Simulation summary

Crystal  Symmetry  experimental value  Theory  Remark  Formation energy [eV per atom]
Pb2SnSeTe2  P3m1  -  DFT-PBEsol  -  -0.39
Zn3STe2  Cc  -  PET-MAD-S 1.6 (machine-learned potential)  -  -0.70
V₄W₅  I4/mmm, #139  -  r2SCAN+SOC  -  -0.07
Zr₂TaSiC₄  P3m1, #156  -  DFT-PBEsol  -  -0.03
ZrO2  P4/nbm  ZrO2 (baddeleyite, P21/c): formation enthalpy -258.2 kcal/mol  DFT-PBEsol  -  -3.49
La₃Ag₂NiGa₃  P6̄2m, #189  -  BEEF-vdW  -  -0.47
Zr₄Pd₂Bi₃Sb₃  Fmm2, #42  -  N12  doubtful: it includes the strain energy of another functional's geometry  -0.50
Sc₃S₄  Cmmm, #65  -  DFT-PBEsol  -  -2.02
NbVB  I4/mmm, #139  -  PET-OMat-S (machine-learned potential)  -  -0.54
Ti₂NbPd₈  C2/m, #12  -  DFT (LDA)  doubtful: it includes the strain energy of another functional's geometry  -0.54
LiFeCl₄  I4̄, #82  -  PET-OMat-S (machine-learned potential)  doubtful: it relaxed to a cell whose proportions differ from the given one's by over 8%  -1.32
Zr₂TiNb₂N₅  I4mm, #107  -  DFT-PBEsol  -  -1.60
Ti₃RuZn₂  P4/mmm, #123  -  MACE-MPA-0 (machine-learned potential)  -  -0.37
LaY₅Al₄  P4/mmm, #123  -  DFT-HSE06  doubtful: it includes the strain energy of another functional's geometry  -0.40
Tl₂InN₃O₆  C2, #5  -  MACE-MPA-0 (machine-learned potential)  -  -0.55
Sn₆SiGe₇  R3m, #160  -  DFT-HSE06  -  0.09
Sr₂CuGaO₃S  P4/nmm, #129  -  r2SCAN+D4  doubtful: it includes the strain energy of another functional's geometry  -2.26
AlB2-type ZrB₂  -  formation enthalpy -78 kcal/mol (single crystal, 298.15 K)  DFT-r2SCAN  -  -1.07
CaRu₂S₅O  Cm, #8  -  DFT-r2SCAN  doubtful: it includes the strain energy of another functional's geometry  -0.81
Hf5W  Cmmm  -  WC  -  0.07
FePt3Ni3  R3m  -  PET-OMat-S (machine-learned potential)  -  -0.03
Ni₃In₄  C2/m, #12  -  DFT-PBEsol  -  -0.13
Yb₂Ni₄SnPb  P4/mmm, #123  -  rMS-RPBEl  doubtful: it includes the strain energy of another functional's geometry  -0.13
chalcopyrite AgInS₂  I4̄2d, #122  -  DFT-PBEsol  -  -0.43